Relaxed structures from a DFT study of the gas-phase protolysis Ni(CH2CHCH2)Cp + (CH3)3CNH2 → Ni((CH3)3CNH)Cp + CH3CHCH2

They can include metastable forms and fragments. Learned potentials proposed many of the starting structures.

A free molecule (9 C, 15 H, 1 N and 1 Ni atoms, triplet), relaxed in ωB97X-D3(BJ):
26
pbc="F F F"
Ni 0.606 -0.797 -0.45
C -2.515 1.045 1.016
H -2.925 0.403 0.221
H -3.017 2.026 0.972
H -2.761 0.582 1.986
C -0.992 1.183 0.858
C -0.433 2.084 1.971
H -0.634 1.642 2.961
H -0.89 3.087 1.948
H 0.658 2.191 1.863
C -0.669 1.792 -0.511
H -1.061 1.151 -1.319
H 0.424 1.893 -0.638
H -1.113 2.792 -0.631
N -0.361 -0.133 0.912
H -0.538 -0.594 1.795
C 2.507 -1.899 -0.478
H 3.288 -1.762 0.269
C 1.439 -2.838 -0.409
H 1.263 -3.549 0.398
C 0.632 -2.678 -1.573
H -0.268 -3.243 -1.812
C 1.192 -1.627 -2.352
H 0.807 -1.26 -3.304
C 2.353 -1.144 -1.674
H 3.009 -0.345 -2.018

A free molecule (9 C, 15 H, 1 N and 1 Ni atoms, singlet), relaxed in ωB97X-D3(BJ):
26
pbc="F F F"
Ni 0.469 0.106 1.309
C -0.886 -2.359 -1.624
H -1.595 -3.006 -1.081
H -1.143 -2.401 -2.695
H 0.125 -2.772 -1.489
C -0.949 -0.918 -1.092
C 0.054 -0.045 -1.848
H 0.014 0.992 -1.482
H -0.164 -0.041 -2.927
H 1.078 -0.42 -1.697
C -2.369 -0.357 -1.278
H -2.661 -0.348 -2.341
H -3.104 -0.969 -0.729
H -2.424 0.671 -0.889
N -0.606 -0.914 0.33
H -1.213 -1.566 0.82
C 2.232 1.384 0.876
H 2.838 1.305 -0.026
C 1.092 2.2 1.047
H 0.665 2.874 0.305
C 0.568 1.968 2.363
H -0.306 2.454 2.795
C 1.406 1.02 3.007
H 1.283 0.633 4.019
C 2.407 0.623 2.073
H 3.192 -0.111 2.253

The products' complex (12 C, 21 H, 1 N and 1 Ni atoms, singlet), relaxed in ωB97X-D3(BJ):
35
pbc="F F F"
Ni 0.816 -0.332 0.463
C -0.187 -3.19 0.701
H 0.844 -3.525 0.891
H -0.871 -3.897 1.202
C -0.432 -1.8 1.228
H -1.405 -1.357 1.008
C 0.308 -1.211 2.235
H 1.17 -1.729 2.667
H -0.101 -0.36 2.783
C 2.738 -1.26 0.259
H 3.09 -2.08 0.884
C 2.061 -1.408 -0.998
H 1.788 -2.353 -1.467
C 1.752 -0.125 -1.469
H 1.227 0.115 -2.391
C 2.266 0.83 -0.509
H 2.184 1.913 -0.593
C 2.947 0.124 0.511
H 3.45 0.556 1.375
C -1.942 0.283 -1.188
H -2.555 -0.366 -0.544
H -1.132 -0.328 -1.616
H -2.579 0.641 -2.013
C -1.373 1.459 -0.387
C -2.539 2.221 0.272
H -2.158 3.072 0.861
H -3.242 2.617 -0.481
H -3.086 1.556 0.956
C -0.65 2.428 -1.341
H -0.181 3.248 -0.771
H -1.353 2.88 -2.061
H 0.135 1.922 -1.919
N -0.535 0.95 0.708
H -0.384 -3.253 -0.379
H -0.07 1.757 1.121
